Calculated properties

formula & symmetry & system & theory & result \\
\hline
manganese tetrafluoride (MnF4) & I41/a, No. 88 & temperature: 300 K & r²SCAN+U & κph ∥ a 3.2 W m⁻¹ K⁻¹; LTC along the b-axis 3.2 W m⁻¹ K⁻¹; κL along c 0.96 W m⁻¹ K⁻¹ \\
calcium zirconium sulfide (CaZrS3) & Pnma, No. 62 & temperature: 300 K & r2SCAN meta-GGA & κph ∥ a 2.4 W m⁻¹ K⁻¹; LTC along the b-axis 3.7 W m⁻¹ K⁻¹; κL along c 1.6 W m⁻¹ K⁻¹ \\
silver indium sulfide (AgInS2) & Pna21, No. 33 & temperature: 300 K & r2SCAN meta-GGA & κL 0.91 W m⁻¹ K⁻¹; κ_lat without phonon-isotope scattering 0.92 W m⁻¹ K⁻¹; κL at 100 nm grain size 0.66 W m⁻¹ K⁻¹; lattice thermal diffusivity αL 0.59 mm²/s; CV/V 1.56 MJ/(m³ K); heat-capacity-weighted relative anharmonic linewidth (% of phonon frequency) 2.9 \\
double perovskite Sr2YbNbO6 & - & temperature: 600 K & r2SCAN meta-GGA & κph ∥ a 1.8 W m⁻¹ K⁻¹; LTC along the b-axis 1.7 W m⁻¹ K⁻¹; κL along c 1.8 W m⁻¹ K⁻¹ \\